## Nd2AlGe6 (C2/m)
r2SCAN meta-GGA results
per-atom electron population of the occupied Nd(5d) states: 2.3
occupied Nd 5d band centre relative to E_F: -2.88 eV
per-atom electron population of the occupied Al(3p) states: 1.9
occupied Al 3p band centre relative to E_F: -5.05 eV
per-atom electron population of the occupied Ge(4s) states: 1.3
occupied Ge 4s band centre relative to E_F: -8.94 eV

## NbMn2Pt3 (P4/mmm)
r2SCAN meta-GGA results
per-atom electron population of the occupied Nb(4d) states: 4.2
occupied Nb 4d band centre relative to E_F: -2.67 eV
per-atom electron population of the occupied Mn(3d) states: 5.5
occupied Mn 3d band centre relative to E_F: -3.39 eV
per-atom electron population of the occupied Pt(5d) states: 9.0
occupied Pt 5d band centre relative to E_F: -3.87 eV